r2SCAN+rVV10//rev-vdW-DF2 predicts that (CH₃)₂NNH₂(a) → CH₃N(CH₂)NH₂(a) + H(a) on the Mo(110) surface with a preadsorbed chlorine density of 8.0 atoms/nm² (surface cell area 1.12 nm²) (remark: the same calculation in rev-vdW-DF2 missed its lab check on clean surfaces' barriers; the barrier may be too high, as the path starts above the reactants' lowest state) has an ETS − E(gas-phase reactant) of 0.56 eV and a TS energy shift, covered minus clean surface, gas-referenced of 2.02 eV.
RPBE//rev-vdW-DF2 gives (CH₃)₂NNH₂(ads) → CH₃N(CH₂)NH₂(ads) + H(ads) on Ru(0001) with 1.3 nm⁻² of preadsorbed 2,4-dimethylpentadienyl (1.59 nm² cell, dmpd: 2,4-dimethylpentadienyl) (remark: any barrier to entering the layer is left out) an ETS − E(gas-phase reactant) of 0.69 eV.
rev-vdW-DF2 predicts that the reaction Rh(cod)(Cp)* → Rh(cyclo[CH2CH2CHCHCH2CHCHCH])(Cp)* + H* on Rh(111) precovered with 7.6 CO per nm² (1.57 nm² cell, cod: 1,5-cyclooctadiene) (remark: this method missed its lab check on clean surfaces' barriers; the barrier may be too high, as the path starts above the reactants' lowest state; any barrier to entering the layer is left out) has an ETS − E(gas-phase reactant) of -1.38 eV.